Th$_{2}$Pd$_{2}$In (P4/mbm) was studied in r2SCAN, where its average vibrational frequency of the thorium atoms equals 82 cm^-1, its average vibrational frequency of the palladium atoms equals 100 cm^-1 and its average vibrational frequency of the indium atoms equals 93 cm^-1.